| Formula | Space group | Functional | Remark | Highest zone-center phonon [cm-1] |
|---|---|---|---|---|
| cubic V₄Mn₃MgO₁₂ | Im3̄ | MACE-MPA-0 (machine-learned potential) | without LO-TO splitting | 466 |